First-principles data

LaZnInSe3 [P21/m]
functional: r²SCAN+rVV10
electron mass 24° off the [101] direction: 0.44 m0
electron effective mass m_e* along the b direction: 0.49 m0
electron mass 9° off the [10−1] direction: 0.95 m0

Zr2AuB2 [Cmmm]
functional: DFT (r2SCAN)
unscreened Drude plasma frequency ħω_p: 5.40 eV
lowest of the three principal unscreened plasma energies: 4.27 eV
first (lowest) plasmon energy: 17.22 eV
percentage of solar radiation absorbed by an opaque slab: 45 %
visible transmittance T_vis at a film thickness of 10 nm: 35 %
hyperbolic window width: 0.00 eV

HfNiRhCu [Pmmm]
functional: DFT (r2SCAN)
unscreened Drude plasma frequency ħω_p: 2.78 eV
lowest of the three principal unscreened plasma energies: 2.60 eV
first (lowest) plasmon energy: 15.43 eV
percentage of solar radiation absorbed by an opaque slab: 42 %
visible transmittance T_vis at a film thickness of 10 nm: 10 %
hyperbolic window width: 0.00 eV

BiPt9Hf2 [P4/mmm]
functional: DFT (r2SCAN)
ρλ along the worst axis: 67.0 ×10⁻¹⁶ Ω m²

BiIrP [P21/c]
functional: hybrid DFT (HSE06)
calculated energy band gap: 0.4 eV

PdNi3N [Cmmm]
functional: DFT (r2SCAN)
average QTAIM atomic volume of Ni: 9.9 Å3
average QTAIM atomic volume of Pd: 16.2 Å3
average QTAIM atomic volume of N: 7.6 Å3

Zr6ON [P-31c]
functional: DFT (r2SCAN)
Zr 4d orbital occupancy per atom: 2.9
occupied Zr 4d band center relative to the Fermi level: -1.65 eV
O 2p orbital occupancy per atom: 4.8
occupied O 2p band center relative to the Fermi level: -6.92 eV
N 2p orbital occupancy per atom: 4.1
occupied N 2p band center relative to the Fermi level: -4.90 eV

C13H9CoN5O5 [C2/c]
functional: r²SCAN+rVV10
bulk modulus B: 34 GPa